DFT results

compound & symmetry & theory & result \\
\hline
HfMnB4 & Pbam & r²SCAN & average Bader charge of Hf 1.91 e; average Bader charge of Mn 0.63 e; average Bader charge of B -0.64 e \\
Hf2AuGa2 & P4/mbm & r²SCAN & average Bader charge of Hf 1.43 e; average Bader charge of Au -1.46 e; average Bader charge of Ga -0.70 e \\
Hf2Fe3Ir & P63/mmc & r²SCAN & average Bader charge of Hf 1.47 e; average Bader charge of Fe -0.34 e; average Bader charge of Ir -1.92 e \\
hexagonal YNi$_{2}$Sb & P6$_{3}$/mmc & r²SCAN & average Bader charge of Y 1.69 e; average Bader charge of Ni -0.63 e; average Bader charge of Sb -0.43 e \\